Compound, System, Method, Remark, Result
gaseous Ir(OAc), name: (acetato)iridium, ωB97M-V without VV10//ωB97X-D3(BJ), a ground state's spin is unsure, permanent dipole moment 0.26 D
gaseous Ru(CH3O)Cp, -, ωB97X-D3(BJ), -, total dipole moment 1.23 D
gaseous SiF3(NMe2), name: (dimethylamino)trifluorosilane, ωB97M-V without VV10//ωB97X-D3(BJ), -, permanent dipole moment 2.90 D
gaseous Ti(CF3)(NMe2)3, -, PBE0-D3(BJ), -, permanent dipole moment 4.56 D; E_HOMO -6.62 eV; theoretical HOMO–LUMO gap 5.66 eV; zero-point vibrational energy 679.7 kJ mol⁻¹; S⦵(298 K) 595 J/(mol K); harmonic vibrational frequency of the most intense IR band 2987 cm⁻¹
gaseous Rh(CH2CHCH2)2(CH3O), -, ωB97X-D3(BJ), -, total dipole moment 3.48 D
gaseous Ga(C3H9Sb)Cl3 (C3H9Sb has SMILES [CH3][Sb]([CH3])[CH3]), "from the crystal with space group Pnma, 4 formula units per primitive cell", rev-vdW-DF2, -, permanent dipole moment 8.18 D; lowest harmonic frequency 7 cm⁻¹; mean Ga–Cl bond distance 2.174 angstrom; mean Ga–Sb bond distance 2.699 angstrom
gaseous P(nPr)3, -, PBE0-D3(BJ), -, permanent dipole moment 1.36 D; E_HOMO -6.13 eV; theoretical HOMO–LUMO gap 5.91 eV; zero-point vibrational energy 747.1 kJ mol⁻¹; S⦵(298 K) 489 J/(mol K); harmonic vibrational frequency of the most intense IR band 3116 cm⁻¹
gaseous Rh(NH2NH)(PF3)2, -, ωB97X-D3(BJ), -, total dipole moment 4.47 D
gaseous Co(C14H20Si2) (C14H20Si2 has SMILES C[Si](C)(c1ccc[cH-]1)[Si](C)(C)[c-]1cccc1), "from the crystal with space group P21, 2 formula units per primitive cell", rev-vdW-DF2, -, permanent dipole moment 0.26 D; mean Co–C bond distance 2.090 angstrom
isolated system of one neutral gold atom and one neutral bismuth atom, "lowest electronic state located, positive if the negative end points away from Bi", scalar-relativistic r²SCAN, -, dipole moment at R = 1 Å 2.24 D; dipole moment at R = 1.1 Å 1.59 D; dipole moment at R = 1.2 Å 0.82 D; dipole moment at R = 1.3 Å 1.03 D; dipole moment at R = 1.4 Å 0.62 D; dipole moment at R = 1.5 Å 0.30 D
gaseous B(CH2SiMe3)Cl2, name: dichloro(trimethylsilylmethyl)borane, ωB97M-V without VV10//ωB97X-D3(BJ), -, permanent dipole moment 2.14 D
isolated system of one neutral lanthanum atom and one neutral tantalum atom, "lowest electronic state located, positive if the negative end points away from Ta", scalar-relativistic r²SCAN, -, dipole moment at R = 0.9 Å -6.14 D; dipole moment at R = 1 Å -5.15 D; dipole moment at R = 1.1 Å -3.81 D; dipole moment at R = 1.2 Å -1.86 D; dipole moment at R = 1.3 Å -1.41 D; dipole moment at R = 1.4 Å -1.60 D